DFT results

BePbCTe (I212121); PBEsol; formation energy: 0.67 eV/atom
Ge4SSe3 (Pm), +0.5% uniaxial strain along [010]; HSE06@PBE; computed smallest direct gap: 1.554 eV